Formula & Symmetry & Case & Method & Remark & Result \\
\hline
Ga-Zn-O in the amorphous phase (Ga:Zn at. ratio 2:1) & - & Zn atom (neighbours O at 1.93, 1.97 and 2.05 Å; H at 1.63 Å; nearest metal Ga at 2.71 Å; 1.63 Å from the defect) at interstitial H (charge -1; as H on metal; nearest metals Zn at 1.6 Å, Ga at 1.9 Å, Ga at 2.9 Å, Ga at 2.9 Å and Ga at 3.0 Å) & LAK on r2SCAN geometries & such values missed their lab check; a learned potential made the glass; usually not the lowest form at this charge & C_Q (e²qQ/h) of ⁶⁷Zn 25.9 MHz; quadrupolar asymmetry 0.81 \\
gaseous Ga(SiCl3)F2 & - & - & ωB97X-D3(BJ) & - & dipole moment μ 2.30 D \\
orthorhombic (Pca2_1) HfO2(001) ferroelectric capacitor with W(110) electrodes at zero bias & - & 8 cation planes thick, bcc W strained to fit the film, abrupt single-domain model, polarization counted from cubic fluorite, with 1 O removed for each outermost cation at its top interface, polarized away from the top interface, at the interface that the polarization points toward & r2SCAN+rVV10 & not checked against measurements & vertical distance between the outermost film cations and the electrode's surface plane 2.54 Å; buckling of the first electrode layer 0.35 Å; areal Bader charge density of the nearer half of the electrode -0.23 e/nm²; mean Bader charge q_Bader of the film's outermost O -1.26 e; maximum protrusion of film oxygen beyond the film's outermost cations 0.85 Å \\
monoclinic HfO2 & P21/c & Mg on Hf's site next to Zr on Hf's site, charge -1, spin 1/2, about C1 symmetry, nucleus: O with 3 Hf at 2.04 to 2.18 Å, 2.71 Å from the atom with the most spin & r2SCAN on HSE06 geometries & this charge is never the stable one; in a test radical the isotropic part was over 25% off the all-electron value & isotropic ¹⁷O hyperfine constant A_iso -13.3 MHz; axial component of the ¹⁷O hyperfine tensor, (A∥ − A_iso)/2 -10.5 MHz \\
w-Al0.67Sc0.33N(0001) capacitor (Mo(110) electrodes, shorted, V = 0) & - & 8 cation planes thick, ordered alloy with zigzag chains of the rarer cation, bcc Mo strained to fit the film, abrupt single-domain model, with 1/3 N removed for each outermost cation at its top interface, polarized away from the top interface, at the interface that the polarization points toward & r2SCAN+rVV10 & not checked against measurements & Sc(film)–Mo(electrode) contacts per unit interface area 15.7 per nm²; shortest Sc(film)–Mo(electrode) distance 2.78 Å; average Sc(film)–Mo(electrode) contact distance 3.43 Å \\
4-atom tin cluster supported on monolayer HfS2 in the 1T phase & - & lowest form found, unreacted with the surface & rev-vdW-DF2 & the same calculation in r2SCAN+rVV10 missed its lab check & energy gain per atom on clustering of isolated adatoms (positive if clustering is favourable) 0.39 eV; E_(N−1) + E_1 − E_N (adsorbed clusters and isolated adatom) 1.13 eV; reaction energy for dissociation into adsorbed fragments of 2 and 2 atoms 1.94 eV \\
monoclinic InGaZnO4 & P2/m & Rh incorporated on the Ga sublattice, Ga and Zn ordered in rows, charge 0, spin 1, about Cs symmetry, nucleus: Ga with 5 O at 1.90 to 2.08 Å, 3.07 Å from the atom with the most spin & r2SCAN on HSE06 geometries & - & ⁶⁹Ga quadrupole coupling constant 9.26 MHz; spin density integrated over the atom's Voronoi cell -0.002 electrons \\
In-Zn-O in the amorphous phase (In:Zn at. ratio 1:2) & - & 48 Zn atoms, defect-free, quenched sample 5 & HSE06 on r2SCAN geometries & such values missed their lab check; a learned potential made the glass & overall mean magnitude of the ⁶⁷Zn NMR quadrupolar coupling C_Q 19.8 MHz; site-averaged magnitude of the ⁶⁷Zn NMR quadrupolar coupling C_Q (42 sites with 4 O in the first coordination shell) 20.1 MHz; site-averaged magnitude of the ⁶⁷Zn NMR quadrupolar coupling C_Q (6 sites with 5 O in the first coordination shell) 18.1 MHz \\
cubic BAs & F-43m & under a constant hydrostatic tension of 2 GPa, in tension along [100], other stresses relaxed, stress and strain counted from the hydrostatic state & RPBE & - & σ_true at 1% tensile strain 2.31 GPa; σ_true at 2.5% tensile strain 5.75 GPa; σ_true at 5% tensile strain 11.4 GPa; σ_true at 7.5% tensile strain 16.7 GPa; σ_true at 10% tensile strain 21.8 GPa; σ_true at 12.5% tensile strain 26.4 GPa \\
In-Ga-O in the amorphous phase (In:Ga at. ratio 1:2) & - & O atom (bonded to 1 In and 3 Ga; 3.82 Å from the defect) at interstitial H (charge +1; as a hydroxyl; nearest metals Ga at 2.4 Å, In at 2.6 Å, Ga at 3.1 Å, Ga at 3.2 Å and In at 3.2 Å) & LAK on r2SCAN geometries & such values missed their lab check; a learned potential made the glass; includes a lasting rearrangement of the glass & oxygen-17 quadrupolar coupling C_Q 1.91 MHz \\
Cl at the asymmetric 35.4° grain boundary (1 -4 1)/(-11 -4 5) (Σ27) in L12 Al3Sc & - & lowest arrangement found, 1.88 solute atoms per nm² & RPBE & not checked against measurements; the solute changed the boundary's structure; counted from an added atom in the bulk, though it's lower there on a host's site; a lower structure may exist & segregation energy from an interstitial site in bulk Al3Sc (negative if bound) (mean per solute atom) -4.21 eV \\
beta-Ga2O3 & - & Ca-Hf pair (Ca_{Ga}–Hf_{Ga}), charge +1, spin 1/2, on the Ga site with 6 O at a mean 2.00 Å and the Ga site with 6 O at a mean 2.00 Å, about C1 symmetry, nucleus: Hf with 6 O at 1.96 to 2.16 Å, part of the defect, 5.16 Å from the atom with the most spin & r2SCAN on HSE06 geometries & - & spin density integrated over the atom's Voronoi cell 0.000 electrons \\
Rh(CH2CHCH2)(CO)2 adsorbed on Si-terminated MnP-type RhSi(011) (axes b < a < c) precovered with 3.8 CH2CHCH2 per nm² & - & 1.58 nm² cell & rev-vdW-DF2 & the layer has a lower arrangement that the search missed & minimum bond length from adsorbed-species rhodium to surface silicon 2.44 Å; shortest bond from adsorbate Rh to surface Rh 2.73 Å; minimum bond length from adsorbed-species carbon to surface silicon 1.94 Å; minimum bond length from adsorbed-species carbon to surface rhodium 2.02 Å; longest intra-adsorbate Rh-C bond length 2.31 Å; largest C-C bond length inside the adsorbate 1.50 Å \\
CoSi2 & Fm-3m & cleavage through a sheet of F on Si sites in the (111) plane, fluorite-type structure, 2.05 F per nm² or 1 per 4 primitive cells of the plane, neutral cell, cut between atomic planes 1.53 Å apart, with Si outermost on both sides & RPBE on rescaled r2SCAN geometries & not checked against measurements & change in relaxed ideal work of fracture per F atom (energy at the new surface minus that in the bulk, negative if embrittling) -1.70 eV; relative change in relaxed cleavage energy compared with the pristine crystal -20.6 %; relaxed work of separation W_sep (both surfaces combined) 2.08 J/m2 \\
hexagonal Re & P6_3/mmc & free-standing [0001] nanowire (d = 1.25 nm), 37 atoms per repeat, 300 K, current along the wire & PBEsol + non-self-consistent spin-orbit coupling on rescaled r2SCAN geometries & not checked against measurements & ballistic Landauer conductance 9.91 G₀; ballistic conductance per unit cross-sectional area 0.634 ×10¹⁵ S/m²; area-normalized ballistic conductance relative to bulk 0.637; conductivity normalised by its bulk value at the same constant τ 0.294 \\
the aqueous cleavage of the Si-O bond of Si(OSiH3)F2-OSiH3 (a cluster model of SiO2) by acid hydrolysis with H3O⁺ & - & no further explicit waters, etchant at 1 mol/L, associative path & r2SCAN-D4/SMD//B3LYP-D4 & this method missed its lab check; a structure keeps a stray imaginary mode; with so few waters the separated reactants lie too high, so the etchant seems too reactive & Gibbs energy change ΔG for forming the prereaction complex from the separated reactants at 25 °C 30.0 kJ/mol \\